Calculated properties

With mBEEF, we obtain for Mg2SbAsO6 (Cmcm) an E_f of -2.16 eV per atom.
Calculations on TiGeSn2S4Se4 (P1) with DFT-LDA yield an E_f of -0.55 eV per atom.
With vdW-DF, we obtain for AlCsSi (P6_3/mmc) an E_f of -0.23 eV per atom.
With DFT (PBEsol), we obtain for Zr2TiN (Immm) an E_f of -1.04 eV per atom.
With revTPSS, we obtain for Hf2CSi (P63/mmc) (remark: doubtful: it includes the strain energy of another functional's geometry) an E_f of -0.93 eV per atom.
With DFT-LDA, we obtain for Pd2RhAl3 (P-3m1) an E_f of -0.94 eV per atom.
With MACE-MPA-0 (machine-learned potential), we obtain for NbVCN (P4/nmm) (remark: doubtful: it relaxed to a cell whose proportions differ from the given one's by over 8%) an E_f of -0.71 eV per atom.
Calculations on GaIn2AsP2 (I-4m2) with r2SCAN meta-GGA yield an E_f of -0.39 eV per atom.
With r2SCAN meta-GGA, we obtain for Al4CoNiIr2 (Cmmm) an E_f of -0.81 eV per atom.
With MACE-MPA-0 (machine-learned potential), we obtain for CuZrSi2 (P4/nmm) an E_f of -0.55 eV per atom.
With DFT (PBEsol), we obtain for CuMo3Ti4 (Pmmm) an E_f of -0.10 eV per atom.
Calculations on Zr3TiF8 (R3m) with rVV10 yield an E_f of -2.97 eV per atom.
Calculations on Ag2CuZr (I-4m2) with r2SCAN meta-GGA yield an E_f of 0.01 eV per atom.
With RPA@r2SCAN, we obtain for Li4OI2 (I4/mmm) an E_f of -1.73 eV per atom.
With HSE06 hybrid DFT, we obtain for Ni2IrMgC (P4/mmm) (remark: doubtful: it includes the strain energy of another functional's geometry) an E_f of -0.20 eV per atom.
With r2SCAN meta-GGA, we obtain for Sc3Ca (P-6m2) an E_f of 0.13 eV per atom.